Formula & Space group & Case & experiment & Method & Remark & Result \\
\hline
hexagonal WMoSe$_{2}$S$_{2}$ & P-6m2 & - & - & rev-vdW-DF2 & - & lattice parameter along the a axis 3.232 Å; c-axis lattice parameter 12.74 Å \\
Ge5SSe2Te2 & Cm & (010) surface, 8.0 Å film & - & HSEsol & - & E$_{vac}$ − E$_{VBM}$ 5.11 eV \\
TaVC & P3m1 & Cl substituting for C, 1 in 9 & - & PBE & - & substitutional energy 3.20 eV \\
monoclinic CoPd (001) surface & C2/m & 4.4 Å thick film & - & r2SCAN & - & net spin moment 1.23 μB/atom \\
monoclinic TaSnSe$_{4}$ & P2/m & Bi-on-Sn substitution ($\mathrm{Bi_{Sn}}$), 1 out of 4 & - & PBE+D3(BJ) & - & average DOS within approximately ±0.4 eV of the Fermi level 0.332 states/eV per atom \\
CoP & Pnma & (100) surface, 7.5 Å film & - & r2SCAN & - & average nearest-neighbor distance ⟨d$_{NN}$⟩ 2.177 Å; film thickness (nucleus to nucleus) 6.812 Å; min. internuclear distance 2.140 Å \\
orthorhombic Sc$_{2}$InAlN$_{4}$ & Pmm2 & Ga-on-Al substitution ($\mathrm{Ga_{Al}}$), 1 out of 4 & - & B3LYP & - & theoretical widest DOS gap near the Fermi level E$_{F}$ 2.894 eV; theoretical HOMO-LUMO gap 2.894 eV \\
FeB-type HfSi & Pnma & Nb-on-Hf substitution ($\mathrm{Nb_{Hf}}$), 25% Nb doping & - & r²SCAN+SOC & - & average DOS within approximately ±0.4 eV of the Fermi level 0.339 states/eV per atom \\
GeMoO$_{3}$ & - & 2D form & - & PBEsol & - & lattice parameter along the a axis 4.816 Å; average nearest-neighbor distance ⟨d$_{NN}$⟩ 1.933 Å; separation of the outermost nuclei along the surface normal 4.567 Å; mean interatomic distance between molybdenum and its 6 nearest neighbouring atoms 2.013 Å \\
trigonal TiO$_{2}$ & P3$_{1}$21 & - & TiO2 (anatase, I41/amd): smallest direct gap = 3.5 eV & PBE & - & theoretical smallest valence-to-conduction band gap at the same k-point 3.486 eV \\
orthorhombic Co$_{6}$Fe$_{4}$NiPt & Fmm2 & - & - & PBE & - & average DOS within approximately ±0.4 eV of the Fermi level 1.136 states/eV per atom; spin polarisation in the vicinity of the Fermi level -46.26 %; max. atomic spin moment m$_{s}$ 2.576 μB \\
Ba2GeSi & Amm2 & neutral Ba interstitial, 28-atom cell, from the pure elements & - & PBE & doubtful: it includes the strain energy of another functional's geometry & formation energy 3.16 eV \\